Formula & Symmetry & Case & Method & Total magnetic moment per cell [μB] & Maximum spin magnetic moment on a single atom [μB] \\
\hline
Cs3GeF7 & P4/mbm & Ga substituting for Ge, 1 in 4 & r2SCAN & 1 & 0.214 \\